Calculated properties

Calculations on a (1 0 0) slab of tetragonal Mn$_4$Co$_3$Ni [I4/mmm] (10.0 Å film) with HSE06 yield a WF of 4.04 eV.
Calculations on a (0 0 1) slab of orthorhombic ScZr$_2$Bi [Cmcm] (4.3 Å film) with PBEsol yield a WF of 3.65 eV.
Calculations on the (100) surface of Ni3Al [Pmmn] (6.1 Å film) with MS-PBEl yield a WF of 4.88 eV.
With rev-vdW-DF2, we obtain for a (110) film of MgYPt2 (about 7 Å thick, with In for the outermost Mg) a WF of 4.18 eV.
Calculations on a (1 1 0) slab of tetragonal Zr$_5$Ru$_4$Cu [P4/mmm] (6.8 Å film) with r2SCAN yield a WF of 4.20 eV.
Calculations on a (1 1 0) slab of tetragonal Co$_3$CuAl$_4$ [P4/mmm] (6.0 Å film) with LDA yield a WF of 4.93 eV.
With PBEsol, we obtain for a (0 1 0) slab of triclinic Au$_3$Ge$_2$ [P$\bar{1}$] (10.5 Å film) a WF of 4.62 eV.
With optPBE-vdW, we obtain for a (11$\bar{2}$0) slab of rhombohedral BaPd$_2$Ga [R$\bar{3}$m] (4.4 Å film) a WF of 3.73 eV.
Calculations on a (1 0 0) slab of tetragonal MgLaRhGe$_2$ [I$\bar{4}$m2] (12.5 Å film) with EV93 yield a WF of 3.16 eV.
Calculations on the (001) surface of Y4Ge2N [I4/mmm] (15.1 Å film) with PBEsol yield a WF of 2.93 eV.
With GAM, we obtain for a slab model of the (010) surface of Ca$_3$YZr$_2$N$_6$ (about 10 Å thick ({11-20} on the underlying hexagonal axes), with Mg for the outermost Ca) a WF of 4.54 eV.
With HSE06+D3(BJ), we obtain for a nanosheet of hexagonal Ni$_3$GeTe$_2$ [P6$_3$/mmc] (1 layer) a WF of 4.53 eV.
With PBEsol, we obtain for a (0 0 1) slab of orthorhombic Ti$_5$WRu$_6$ [Immm] (19.4 Å film) a WF of 4.56 eV.
With HISS, we obtain for a (1 0 0) slab of tetragonal NiHfAs$_2$ [P4/nmm] (9.5 Å film) a WF of 4.58 eV.
Calculations on the (100) surface of Ag4Al5 [I4/mmm] (4.3 Å film) with HSE06 yield a WF of 4.27 eV.
Calculations on the (101) surface of Ti5MnRh4 [P4/mmm] (11.6 Å film) with PBEsol yield a WF of 3.84 eV.
With r2SCAN, we obtain for a (1 1 0) slab of cubic WO$_2$ [Fm$\bar{3}$m] (13.8 Å film) a WF of 4.04 eV. Experiment gives WO2 (P21/c) a work function of 4.95 eV.
Calculations on the (010) surface of Nb2Ni2GeSi [Pmc21] (21.3 Å film) with r2SCAN yield a WF of 4.15 eV.
With r²SCAN+SOC, we obtain for a (1 0 0) slab of monoclinic NbPt$_4$Pd$_2$ [C2/m] (8.7 Å film) a WF of 4.82 eV.
With PBEsol, we obtain for a (0 0 1) slab of monoclinic Ca$_4$PtAu [C2/c] (8.2 Å film) a WF of 2.96 eV.
With PBEsol, we obtain for a (1 1 0) slab of cubic ScNbRuRh [F$\bar{4}$3m] (11.2 Å film) a WF of 4.26 eV.
With HSE06, we obtain for a (1 1 0) slab of orthorhombic Y$_3$Zn$_2$Al$_3$ [Cmcm] (8.1 Å film) a WF of 3.23 eV.
With BEEF-vdW, we obtain for a slab model of the (110) surface of ScHfZn$_2$ (about 9 Å thick, with Ag for the outermost Hf) a WF of 3.92 eV.
Calculations on a (1 0 0) slab of orthorhombic Co$_3$Pt$_3$Ni$_2$ [Immm] (9.1 Å film) with PBEsol yield a WF of 5.09 eV.
Calculations on the (10-11) surface of Ta2N [P-31m] (13.4 Å film) with r²SCAN+SOC yield a WF of 3.66 eV.
Calculations on a (001) slab of Bi2Ir [C2/m, no. 12] (film 11.7 angstroms in thickness) with HSE06 yield a WF of 3.95 eV.
Calculations on a sheet of Zr3TaS8 [R-3m] (1 layer) with HSE06+D3(BJ) yield a WF of 5.23 eV.
Calculations on the (110) surface of Ti2NbZn3 [P4/mmm] (6.0 Å film) with HSE06 yield a WF of 3.89 eV.
Calculations on a (1 1 0) slab of full-Heusler Ni$_2$MnSn (6.3 Å film) with r2SCAN yield a WF of 4.57 eV.
Calculations on a (1 1 0) slab of tetragonal Y$_3$ScAl$_4$ [P4/mmm] (7.4 Å film) with HSEsol yield a WF of 3.78 eV.
With PBEsol+D3(BJ), we obtain for a (1 1 1) slab of cubic Sr [Im$\bar{3}$m] (10.8 Å film) a WF of 2.42 eV. Experimentally, Sr (fcc, Fm-3m) has a work function of 2.74 eV (photoelectric).
With PBEsol, we obtain for a (1 0 1) slab of tetragonal Mg$_5$Ni [P4/mmm] (9.0 Å film) a WF of 3.40 eV.